DFT results

crystal, space group, system, functional, remark, result
CrTiCN, P4/mmm, -, LAK, -, average DOS within approximately ±0.2 eV of the Fermi level 0.335 states/eV per atom; ⟨vF⟩ 4.742 10⁵ m/s; spin polarisation near the Fermi level 41.33 %; largest local magnetic moment (spin contribution) 2.441 μ_B
InCuO, Cmme, at 5 GPa, revPBE, -, average DOS within approximately ±0.2 eV of the Fermi level 0.141 states/eV per atom
monoclinic Al2 Cu1 Ni1, P2/m, +0.5% equibiaxial strain in (001), WC, -, average DOS within approximately ±0.2 eV of the Fermi level 0.364 states/eV per atom; ⟨vF⟩ 6.663 10⁵ m/s
Ni3Fe, Fm-3m, -, BLYP, doubtful, average DOS within approximately ±0.2 eV of the Fermi level 0.962 states/eV per atom; spin polarisation near the Fermi level -59.80 %
cubic manganese monotelluride, Fm-3m, -, revTPSS, not the ground state; doubtful, average DOS within approximately ±0.2 eV of the Fermi level 0.494 states/eV per atom; ⟨vF⟩ 5.859 10⁵ m/s
Au3CdSn, P3m1, +3.6% shear strain between [11-20] and [0001], DFT-PBE, -, average DOS within approximately ±0.2 eV of the Fermi level 0.288 states/eV per atom
TaNb4P5, C2/m, -, DFT (r2SCAN), -, average DOS within approximately ±0.2 eV of the Fermi level 0.605 states/eV per atom
trigonal As1 Cl1 Hg2, P3m1, -, TPSS, -, average DOS within approximately ±0.2 eV of the Fermi level 0.267 states/eV per atom; ⟨vF⟩ 6.889 10⁵ m/s
rhombohedral C2 N2 Nb3 Ta1, R-3m, +0.8% equibiaxial strain in (0001), DFT-PBE, -, average DOS within approximately ±0.2 eV of the Fermi level 0.410 states/eV per atom; strain-induced change in total energy 2.160 meV per atom; mean in-plane stress (negative in compression) 4.033 GPa
cubic Ag3 Zn1, Pm-3m, fixed Pt₃Zn cell, DFT (r2SCAN), -, average DOS within approximately ±0.2 eV of the Fermi level 0.244 states/eV per atom; ⟨vF⟩ 13.15 10⁵ m/s
tetragonal C1 Co2 Fe1 Sn1, P4/mmm, "+1.5% (001) biaxial strain, out-of-plane dimension fixed", DFT-PBE, -, average DOS within approximately ±0.2 eV of the Fermi level 0.665 states/eV per atom; largest local magnetic moment (spin contribution) 1.472 μ_B; strain-induced change in total energy 7.805 meV per atom; mean in-plane stress (negative in compression) 6.729 GPa
monoclinic Ni2 Pd1 Pt1 Si4, Pm, -, DFT-PBEsol, -, average DOS within approximately ±0.2 eV of the Fermi level 0.285 states/eV per atom